First-principles data

PBEsol ΔSCF on r2SCAN geometries run on monoclinic indium gallium zinc oxide (InGaZnO4) (P2/m, #10), zinc-hydrogen pair (Zn_{Ga}–H_{i}), Ga and Zn ordered in rows, charge 0, atom: Zn with 5 O at 1.94 to 2.17 Å, part of the defect (remark: such values missed their lab check, which had only other elements) finished: Zn 2p core-level shift relative to the perfect crystal = 0.06 eV